| Crystal | System | Functional | Remark | Adsorption-induced change in the spin magnetic moment of the ferromagnetic slab [μB per molecule] |
|---|---|---|---|---|
| Co(0001) (clean surface) | ordered monolayer of the carboxylic acid C13H26O2 (R-COOH → RCOO* + ½ H2, R = dodecyl), 1-molecule cell, 3.81 molecules/nm² | r2SCAN+rVV10 on rev-vdW-DF2 geometries | not checked against measurements; uncertain by about 0.2 μB | 0.4 |